We ran r2SCAN with semicore states on an O atom (bonded to 3 In at 2.09 to 2.17 Å) in InGaZnO4 (amorphous, low density, 5.53 g/cm³) (pristine, quenched model 1) (remark: such values missed their lab check; a learned potential made the glass) and found that its nuclear quadrupole coupling constant C_Q of ¹⁷O is 5.91 MHz.